First-principles data

compound & case & functional & remark & result \\
\hline
Sb-substituted 4H-SiC (P63mc, 2.78% of Si atoms replaced, dopant density 1.3×10²¹ cm⁻³) & periodic array of neutral dopants, site beside 4 C (quasi-cubic), at the undoped r2SCAN lattice, site symmetry 3m, no spin-orbit coupling & LAK on r²SCAN geometries & not checked against measurements; another form is close in energy, and other methods may prefer it & EF − EC (undoped host with the same number of electrons in jellium) 0.372 eV \\
β-Ga2O3 (C2/m) with Ge on 2.5% of the Ga sites (9.5×10²⁰ cm⁻³) & periodic array of neutral dopants, site beside 4 O, at the undoped r2SCAN lattice, site symmetry m, no spin-orbit coupling & HSE06 on r²SCAN geometries & not checked against measurements; another form is close in energy, and other methods may prefer it & EF − EC (undoped host with the same number of electrons in jellium) 1.071 eV \\
Te-doped InP (F-43m, 7.3×10²⁰ cm⁻³, 3.7% of P sites substituted) & periodic array of neutral dopants, at the undoped r2SCAN+rVV10 lattice, no spin-orbit coupling & r²SCAN & not checked against measurements & rigid-band Fermi level above the CBM of the pristine host at the same electron density 0.949 eV; N(EF) of the undoped host with rigid bands filled to the same electron concentration 4.5e+21 per eV per cm³ \\
Zn-site-doped ZnO (P63mc, [Lu]/([Lu]+[Zn]) = 2.78%, N_Lu = 1.2×10²¹ cm⁻³) & periodic array of neutral dopants, at the undoped r2SCAN lattice, no spin-orbit coupling & TASK on r²SCAN geometries & not checked against measurements & rigid-band Fermi level above the CBM of the pristine host at the same electron density 1.139 eV; N(EF) of the undoped host with rigid bands filled to the same electron concentration 2e+21 per eV per cm³ \\
heavily P-doped Si₃Ge (P-4m2, doping level 1.5×10²¹ cm⁻³, 4.17% of Si replaced) & ordered alloy, periodic array of neutral dopants, site beside 4 Si, at the undoped r2SCAN lattice, site symmetry -42m, no spin-orbit coupling & r²SCAN & not checked against measurements; another form is close in energy, and other methods may prefer it; the sampled k-points may miss some valleys & εF − εc 0.503 eV \\
Ia-3 In₂O₃ with 9.5×10²⁰ Ge atoms/cm³ occupying 3.12% of the In positions & periodic array of neutral dopants, site beside 6 O, at the undoped r2SCAN lattice, site symmetry -3, no spin-orbit coupling & r²SCAN & not checked against measurements; another form is close in energy, and other methods may prefer it & EF − EC (undoped host with the same number of electrons in jellium) 1.212 eV \\
3C-SiC:Bi (F-43m, [Bi] = 1.8×10²¹ cm⁻³, 3.7% of Si sites) & periodic array of neutral dopants, at the undoped r2SCAN lattice, no spin-orbit coupling & r²SCAN & not checked against measurements & rigid-band Fermi level above the CBM of the pristine host at the same electron density 0.711 eV; N(EF) of the undoped host with rigid bands filled to the same electron concentration 4.3e+21 per eV per cm³ \\
rhombohedral InGaZnO₄ (R3m) with Sn substituting for 25% of the In (3.1×10²¹ dopants per cm³) & crystal with Ga and Zn in separate layers, periodic array of neutral dopants, at the undoped r2SCAN lattice, no spin-orbit coupling & r²SCAN & not checked against measurements & rigid-band Fermi level above the CBM of the pristine host at the same electron density 1.979 eV; N(EF) of the undoped host with rigid bands filled to the same electron concentration 3.4e+21 per eV per cm³ \\